Computed values

Si(111), with one Cl on each top Si atom, etch step (*Si)3SiCl + H(g) → Si-H-Si, with the radical bridging the two atoms whose bond has parted (H• breaking the Si-Si back bond), 1.15 nm² cell / r2SCAN+rVV10 (remark: its electronic state is in doubt) / length of the new Si-H bond in the product 1.60 Å